First-principles data

CaPd6Al12 in R-3m by DFT-r2SCAN => formation energy -0.62 eV/atom
orthorhombic AuCu6Si in Amm2 by DFT-r2SCAN => formation energy -0.01 eV/atom
orthorhombic Al3ZnBa4 in Pmm2 by DFT-r2SCAN => formation energy -0.20 eV/atom
monoclinic C14H12N2O4S in P21 by r2SCAN+rVV10 => formation energy -0.09 eV/atom